Computed values

CdN4H12B6O10 [Fdd2], (010) surface plane, outermost layer H, subsurface N by r²SCAN+rVV10 → surface energy per unit area 0.51 J m⁻²
IrCu2Ba2O6 [R-3m], (0001) surface plane, outermost layer Ba, subsurface CuO3 by DFT (r2SCAN) → surface energy per unit area 0.77 J m⁻²
IrCaO3 [Cmcm], (100) surface plane, outermost layer IrCaO3, subsurface IrCaO3 by DFT (r2SCAN) → surface energy per unit area 2.13 J m⁻²
WSeS [P-3m1], (0001) surface plane, outermost layer S, subsurface W, S and Se by r²SCAN+rVV10 → surface energy per unit area 0.19 J m⁻²
MnBi4S7 [C2/m], (31-1) surface plane, outermost layer S, subsurface Bi by DFT (r2SCAN) → surface energy per unit area 0.29 J m⁻²
Ga2Zr3 [P4/mbm], (110) surface plane, outermost layer half a plane of Zr, subsurface Zr by DFT (r2SCAN) → surface energy per unit area 2.08 J m⁻²
CaBiO2F [P21/m], (10-1) surface, ending in O over CaBi by DFT (r2SCAN) → surface energy per unit area 0.40 J m⁻²
Y5Mg4Al [P4/mmm], (101) surface, ending in YMg over YMg and YAl by DFT (r2SCAN) → surface energy per unit area 1.14 J m⁻²
IrRh3La2 [R-3m], (10-11) surface plane, outermost layer half a plane of Rh, subsurface La by DFT (r2SCAN) → surface energy per unit area 1.59 J m⁻²
CoTaB2 [Pnma], (001) surface plane, outermost layer B, subsurface Ta by DFT (r2SCAN) → surface energy per unit area 3.04 J m⁻²
Ta6MoIr [I4/mmm], (001) surface, ending in half a plane of MoIr over 2 Ta by DFT (r2SCAN) → surface energy per unit area 3.23 J m⁻²
Mg2YbSb2 [P-3m1], (11-21) surface plane, outermost layer Mg, subsurface Sb by r²SCAN+rVV10 → surface energy per unit area 1.03 J m⁻²